Calculated properties

## strontium platinum nickel antimonide (Sr2PtNi3Sb4) in P-4m2
WC results
density of states within about 0.4 eV of the Fermi level: 0.585 states/eV per atom

## Ni3Si in I4/mmm
r2SCAN+rVV10 results
density of states within about 0.4 eV of the Fermi level: 0.919 states/eV per atom

## Co2ZrSi2 in I4/mmm, Ga substituting for Zr, 1 in 5
DFT (r2SCAN) results
density of states within about 0.4 eV of the Fermi level: 0.495 states/eV per atom

## intermetallic MgPd3Au3 in P6_3/m, Pd-site Ag, 1 out of 12
hybrid DFT (HSE06) results
density of states within about 0.4 eV of the Fermi level: 0.247 states/eV per atom

## Zr3Ir2RhAl3 in P31m
HISS results
density of states within about 0.4 eV of the Fermi level: 0.426 states/eV per atom

## intermetallic FeCo7Pt8 in C2/m
DFT-PBEsol results
density of states within about 0.4 eV of the Fermi level: 1.124 states/eV per atom
spin polarisation near the Fermi level: -52.64 %
largest spin moment on one atom: 2.969 μB

## zirconium zinc silicide (Zr2ZnSi) in C2
HSEsol results
density of states within about 0.4 eV of the Fermi level: 0.466 states/eV per atom

## intermetallic Mg4IrCu in I422
DFT (r2SCAN) results
density of states within about 0.4 eV of the Fermi level: 0.264 states/eV per atom

## yttrium scandium zirconium antimonide (YSc2ZrSb2) in I4mm
TM results
density of states within about 0.4 eV of the Fermi level: 1.023 states/eV per atom

## LaGeI in P-3m1, neutral O interstitial, 24-atom cell
r2SCAN-L results
density of states within about 0.4 eV of the Fermi level: 0.251 states/eV per atom

## L12 Cu3Au, Cu-site Sc, 1 out of 24
DFT (r2SCAN) results
density of states within about 0.4 eV of the Fermi level: 0.302 states/eV per atom

## hafnium zirconium nitride (HfZr6N7) in I4/mmm, N-site C (site 1 of 4), 14.3% C-doped
optB88-vdW results
density of states within about 0.4 eV of the Fermi level: 0.309 states/eV per atom